Calculated properties

serrabrancaite (MnPO4·H2O) by a test of r2SCAN+U's magnetic order (no splitting calculated) → mean altermagnetic splitting in HSE06 0.000 eV
Cu2V2O7 (copper divanadate) (space group No. 43) by a study of an altermagnet's splitting in HSE06 (with r2SCAN+U's k-mesh correction) (remark: from a coarse k-mesh) → mean altermagnetic splitting in HSE06 0.015 eV
Rh2O3(II)-type Fe2O3 (space group Pbcn) by a study of an altermagnet's splitting in HSE06 (with r2SCAN+U+rVV10's k-mesh correction) → mean altermagnetic splitting in HSE06 0.046 eV
FeGa2Se4 (space group No. 111) by a test of r2SCAN's magnetic order (no splitting calculated) → mean altermagnetic splitting in HSE06 0.000 eV
Ca2CrSbO6 (space group No. 14) by a test of r2SCAN+U's magnetic order (no splitting calculated) → mean altermagnetic splitting in HSE06 0.000 eV
V2SiO5 (space group No. 70) by a study of an altermagnet's splitting in HSE06 (with r2SCAN+U's k-mesh correction) (remark: from a coarse k-mesh) → mean altermagnetic splitting in HSE06 0.049 eV
NiSnO3 (space group R-3) by a test of r2SCAN+U's magnetic order (no splitting calculated) → mean altermagnetic splitting in HSE06 0.000 eV
NiMnCl4 (space group Fdd2) by a study of an altermagnet's splitting in HSE06 (with r2SCAN's k-mesh correction) (remark: from a coarse k-mesh) → mean altermagnetic splitting in HSE06 0.093 eV
BaMnF4 (space group Cmc21) by a test of r2SCAN+rVV10's magnetic order (no splitting calculated) → mean altermagnetic splitting in HSE06 0.000 eV
Fe2AuF3 (space group No. 5) by a study of an altermagnet's splitting in HSE06 (with r2SCAN+U's k-mesh correction) → mean altermagnetic splitting in HSE06 0.230 eV
BaMnRuH6 (space group No. 9) by a test of r2SCAN's magnetic order (no splitting calculated) → mean altermagnetic splitting in HSE06 0.000 eV
2H-barium manganese trioxide (space group No. 194) by a test of r2SCAN+rVV10's magnetic order (no splitting calculated) → mean altermagnetic splitting in HSE06 0.000 eV
CrClF2 (space group No. 136) by a study of an altermagnet's splitting in HSE06 (with r2SCAN+U's k-mesh correction) → mean altermagnetic splitting in HSE06 0.200 eV
CrVI2Cl2 (space group C2/c) by a test of r2SCAN+U+rVV10's magnetic order (no splitting calculated) → mean altermagnetic splitting in HSE06 0.000 eV
Nd2CoPtO6 (space group No. 14) by a test of r2SCAN+U's magnetic order (no splitting calculated) → mean altermagnetic splitting in HSE06 0.000 eV
LiMnScSe3 (space group No. 182) by a test of r2SCAN+rVV10's magnetic order (no splitting calculated) → mean altermagnetic splitting in HSE06 0.000 eV